DFT results

K₃LaSb₂O₆ (P-3m1) | r²SCAN | electron effective mass m* 1.00 m_0
EuCu₂SiS₄ (I-42m) | r²SCAN | electron effective mass m* 0.52 m_0
In₂S₃ (indium sulfide) (I4₁md) | r2SCAN+rVV10 | electron effective mass m* 0.31 m_0
KLi₂AcBi₂ (P-3m1) | r2SCAN+rVV10 | electron effective mass m* 0.64 m_0